Computed values

the rubidium scandium iodide RbScI3 (space group Pnma) was studied in r2SCAN+rVV10, where its cell volume per atom equals 38.4 A^3/atom.
Within DFT-HSE06, the lithium manganese silver arsenide Li4Mn2AgAs3 (space group Imm2) is found to have a formation energy per atom of -0.63 eV/atom.
Within DFT-r2SCAN, LuRh intermetallic (space group Pm-3m) is found to have a compression modulus of 135 GPa.
the gadolinium bismuth niobium oxide GdBiNb2O8 (space group C2) was studied in DFT-r2SCAN (remark: the magnetic order is undecided), where its maximum local moment m_max equals 6.88 Bohr magnetons, its magnetic polarization J equals 0.52 T and its energy of the lowest non-ferromagnetic order relative to the ferromagnetic state equals 0.0 meV per magnetic atom.
the yttrium nickel antimonide YNiSb (space group F-43m) was studied in DFT-r2SCAN, where its magnetic moment per atom equals 0.00 Bohr magnetons per atom.
Within DFT-r2SCAN, Li2AgIn (space group F-43m) is found to have a magnetic moment per atom of 0.00 Bohr magnetons per atom.
Within r2SCAN+rVV10 fit to orders, the cesium zinc cobalt telluride Cs2ZnCo2Te4 (space group P42/nnm) (transition: Néel) is found to have a mean-field T_N from exchange constants fitted to magnetic orderings of 423 K, a Curie-Weiss temperature from energy mapping of -581 K, a magnon bandwidth from energy mapping of 79 meV and a magnon velocity from energy mapping of 27.7 km s⁻¹.
Li4YbAs2 (space group R-3m) was studied in r2SCAN+rVV10, where its density equals 4.81 g cm⁻³, its energy relative to the most stable decomposition products equals 11 meV per atom, its cohesive energy of the solid equals 3.09 eV/atom and its electronic DOS g(EF) equals 0.45 per eV per atom.
the chromium vanadium tungsten oxide CrVWO6 (space group P42nm) was studied in r2SCAN+rVV10, where its cell volume per atom equals 10.3 A^3/atom.
Bi2Ge2PoTe4 (space group R3m) was studied in r2SCAN+D4, where its theoretical smallest direct bandgap minus fundamental bandgap of an isolated layer equals 0.18 eV, its isolated-layer ionization energy IE (work function if metallic) equals 4.79 eV, its vacuum-level shift from one side of a freestanding layer to the other equals 1.07 eV, its theoretical bandgap difference ΔEg (isolated layer minus bulk crystal) equals 0.15 eV and its areal magnetization of an isolated monolayer equals 0 μB per nm².
RbMnAs (space group P4/nmm) was studied in DFT-r2SCAN, where its density equals 4.44 g cm⁻³, its energy relative to the most stable decomposition products equals -137 meV per atom and its cohesive energy of the solid equals 2.94 eV/atom.
Mn2FeCo2Ge (space group P-3m1) was studied in DFT-r2SCAN, where its cell volume per atom equals 11.6 A^3/atom.